DFT results

Calculations on PdSbSe3 (space group P21/m) with r2SCAN+rVV10 yield a first-neighbor distance r(Pd–Se) of 2.56 angstrom and a first-neighbor distance r(Sb–Se) of 2.61 angstrom.
With DFT-r2SCAN, we obtain for Ga2Au8Ge (space group C2/m) a magnitude of C_Q(Ge) of 39.4 MHz and a position of the highest-frequency peak in the germanium NQR spectrum of 6.56 MHz.